Fe₇P (Im-3m), transition: Curie by PBE force theorem, mean field → Curie temperature TC in the mean-field approximation (force theorem) 1548 K
As₃Mg₂Mn₂Rb (P4mm) by r2SCAN meta-GGA → formation enthalpy -0.68 eV/atom
S₃SnTl₂ (P2₁/m) by evGW0 → calculated Eg 1.39 eV; vs measured: S3SnTl2 (monoclinic, C2/m): band gap 1.44 eV
Br₅RbTe (C2) by r2SCAN+rVV10 → atomic volume 33.8 Å³ per atom
BiPd₂Sn₃ (R3m) by r2SCAN meta-GGA → atomic volume 23.7 Å³ per atom
Ca₄Eu₂Mg₃ (I4/mcm) by GGA-PBE → calculated Eg 0.00 eV
double perovskite CrFeLa₂O₆ (P2₁/c) by r2SCAN+U → density 6.66 g cm⁻³, energy above the convex hull of competing phases 4 meV atom⁻¹
LiTiCl3 (P6322) by r2SCAN+U → atomic volume 21.2 Å³ per atom